We ran r2SCAN+rVV10 on 4H-SiC(0001), with one H on each top Si atom, after replacing 3.1 H per nm² by Cl (0.98 nm² cell) (remark: from a provisional projection; on the hexagonally stacked one of this polytype's two terraces) and found that its average Cl–Si ICOHP of added Cl bonded to 1 Si is -7.37 eV and its avg. Cl-Si bond order from ICOBI, added Cl on 1 Si is 0.86. We ran RPBE//rev-vdW-DF2 on Co(EtCp)2 adsorbed on Si-terminated CoSi2(111) precovered with 2.7 N(CH3)2 per nm² (1.49 nm² cell) (remark: the same calculation in rev-vdW-DF2 missed its lab check on clean surfaces; includes a transfer of charge that depends on the cell, and is probably overstated) and found that its coverage-induced change in adsorption energy from the clean surface (positive if weaker) is 1.15 eV. When an O atom (bonded to 3 Hf at 2.00 to 2.10 Å; 2.3 Å from the defect's centre; 3.2 Å into the amorphous HfO2 from the interface) at an O vacancy (charge +2; 5.5 Å into the amorphous HfO2 from the interface) in a stack of amorphous HfO2 on amorphous In3GaZn2O8 is calculated with PBEsol ΔSCF on HSE06 geometries (remark: atoms' shifts narrowly missed their lab check; one small model of the interface; includes a wider rearrangement of the stack; atoms move off their sites), the O 1s final-state shift, referenced to the mean peak position in the interior of the pristine amorphous HfO$_{2}$ is 0.09 eV. When S out-diffusion at the Mo(111) surface (S coverage 1.9 nm⁻², outward, lowest-energy site at 2.15–4.3 Å depth → lowest-energy surface site) is calculated with r2SCAN+rVV10 on rescaled rev-vdW-DF2 geometries (remark: not checked against measurements; metastable, as a structure with a displaced host atom lies over 1 eV lower; the saddle leads to a state with a displaced host atom; not the effective barrier, as the route passes a lower minimum that would trap the atom), the energy of the saddle point relative to the starting site, without zero-point energy is 0.69 eV. We ran r2SCAN ΔSCF on r2SCAN+rVV10 geometries on a Hf atom (in C11H13Hf; bonded to 11 C, and to F of the surface) of reacted HfCp2Me2 (split into C11H13FHf (with F from the slab, with no bond to the surface) and CH3 (on Si)) on β-Si3N4(0001) with 6.0 F and 6.0 NH per nm² (coverage 0.67 per nm²) (remark: its lab check passed, but had no case like this; its calibration, in a metal, may not carry over; other products may be lower; less sure for a transition metal in a compound) and found that its Hf 4f7/2 BE (vs. E$_{vac}$ of the adsorbate-free surface, one-point calibration to experiment) is 21.45 eV. When the recoil ejection of Al from the surface of surface obtained by adding 4.8 O atoms per nm² to bare Al(111) (Al launched straight out along the surface normal, E$_{recoil}$ = 6.754 eV, 8×Al-Al + 2×Al-O bonds, 0.70 Å under the highest atom, A = 0.83 nm², T = 0 K, one run) is calculated with r2SCAN molecular dynamics, the potential energy change at 7.85 fs is 0.38 eV, the potential energy change at 15.95 fs is 0.62 eV, the potential energy change at 22.92 fs is 1.20 eV, the potential energy change at 31.96 fs is 2.20 eV, the potential energy change at 42.26 fs is 3.01 eV and the potential energy change at 52.21 fs is 3.73 eV. We ran r²SCAN on the 12 O atoms (those within 4 Å of the defect) at an O vacancy (charge 0; the missing O was bonded to 1 In and 2 Ga; nearest metals Ga at 1.5 Å, Ga at 1.7 Å, In at 2.2 Å, Ga at 3.5 Å and Ga at 3.6 Å) in amorphous InGaO_x (In/Ga = 1/5) (remark: not checked against measurements; a learned potential made the glass) and found that its mean initial-state ΔE$_{B}$(O 1s) relative to the same atoms with no defect is 0.07 eV. When an α-In2Se3-type monolayer of AlInSe2Te (Se-Al-Te-In-Se from the bottom) (the polar form is the one with its fourfold metal below, in the reversed form with its fourfold metal above, on the polar form's lattice) is calculated with HSE06 on r2SCAN+rVV10 geometries (remark: not checked against measurements; rough at this method's coarser settings), the energy relative to the polar form is -92.30 meV per 5-atom cell.